First-principles data

1. trigonal ordered In0.5Al0.5Sb0.5As0.5 (No. 156), (11-20) slab, 19.7 Å slab: GGA-PBEsol electron affinity 4.46 eV
2. tetragonal Ga2AlAs2Sb (No. 119), (100) slab, 8.4 Å slab: GGA-PBE electron affinity 3.97 eV
3. ferroelectric LiNbO3 (R3c), (11-20) surface, 10.3 Å film: GGA-PBE electron affinity 3.79 eV; vs expt.: LiNbO3 (R3c): electron affinity 1.5 eV
4. rhombohedral B2NP (No. 160), (11-20) slab, 5.8 Å slab: HSE03 (remark: doubtful: the cells may differ in a second way, such as a distortion that only some of them made, so their differences needn't come from the stated change) electron affinity 3.95 eV
5. trigonal Cd2HgS2Se (No. 156), (11-20) slab, 6.4 Å slab: BLYP electron affinity 3.80 eV
6. In2AlAs2Sb (Imm2), (100) surface, 6.5 Å film: HSE06+D3(BJ) electron affinity 4.37 eV
7. corundum-type indium oxide, (0001) slab, 14.5 Å slab: GGA-PBE electron affinity 5.02 eV; vs expt.: In2O3 (Ia-3): electron affinity 4.5 eV
8. LiBiBr4 (C2/m), sheet, 2 layers: r²SCAN electron affinity 4.40 eV
9. ferroelectric orthorhombic zirconia, (100) slab, 13.1 Å slab: optB88-vdW electron affinity 3.75 eV; vs expt.: ZrO2 (phase not stated): electron affinity 2.4 eV
10. CdInAlO4 (R3m), (11-20) surface, 5.0 Å film: GGA-PBE electron affinity 4.72 eV
11. gallium oxide, slab cut parallel to the (100) plane, ~12 Å thick, outermost Ga replaced by Al: GGA-PBEsol electron affinity 4.23 eV
12. SiGe (P3m1), (11-20) surface, 4.0 Å film, hydrogen-capped: r²SCAN electron affinity 2.73 eV
13. trigonal ordered In0.25Al0.75N (No. 156), (11-20) slab, 8.0 Å slab: GGA-PBEsol electron affinity 3.97 eV
14. hexagonal diamond silicon (No. 194), (10-10) slab, H-terminated 10.0 Å slab: PBE0@PBE (remark: doubtful: differences from other cells or methods may come from unequal k-meshes, smearings or other settings) electron affinity 3.12 eV
15. BiSbTe3, neutral Te-site vacancy (next to 2 Bi and 1 Sb) in a sheet, cell size N_atoms = 20: SCAN (remark: doubtful) electron affinity 4.41 eV
16. rhombohedral boron phosphide (No. 166), (11-20) slab, 8.1 Å slab: GGA-PBE electron affinity 5.04 eV
17. trigonal BAlN2 (No. 156), (11-20) slab, 5.7 Å slab: PBE+D3(BJ) electron affinity 2.76 eV
18. InBiBr6, sheet: HSEsol electron affinity 3.88 eV
19. chalcopyrite copper aluminum diselenide, (110) slab, 10.0 Å slab: GGA-PBE electron affinity 4.11 eV
20. monoclinic Si2GeN4 (No. 11), (010) slab, 4.4 Å slab: LDA electron affinity 5.47 eV
21. rhombohedral ordered Cd0.5Zn0.5S0.5Se0.5 (No. 160), (11-20) slab, 12.0 Å slab: GGA-PBEsol electron affinity 4.23 eV
22. rhombohedral ordered In0.5Al0.5N (No. 160), (11-20) slab, 9.9 Å slab: GGA-PBEsol electron affinity 4.35 eV
23. rock-salt magnesium selenide (No. 225), (001) slab, 16.3 Å slab: HSE06@PBE electron affinity 3.04 eV
24. MgZn3S2Se2 (P3m1), (11-20) surface, 6.0 Å film: PW91 electron affinity 3.63 eV
25. trigonal ordered ZnSe0.5Te0.5 (No. 156), (11-20) slab, 8.4 Å slab: GGA-PBE electron affinity 3.70 eV
26. rhombohedral WSTe (No. 160), nanosheet, 1-layer-thick film: optB86b-vdW (remark: doubtful) electron affinity 4.59 eV
27. InAlP2 (P-4m2), (100) surface, 10.0 Å film: GGA-PBEsol electron affinity 4.52 eV
28. orthorhombic TiCrO4 (No. 31), (100) slab, 5.8 Å slab: WC electron affinity 5.16 eV
29. rhombohedral ordered HgS0.5Te0.5 (No. 160), (11-20) slab, 4.4 Å slab: AM05 electron affinity 3.46 eV
30. orthorhombic Ga3PAsSb (No. 44), (100) slab, 8.1 Å slab: revPBE electron affinity 3.89 eV
31. WMoSe4 (C2/m), sheet, 2 layers: PBE+D3(BJ) electron affinity 3.84 eV
32. Ge4SSe2Te, sheet: r²SCAN electron affinity 3.33 eV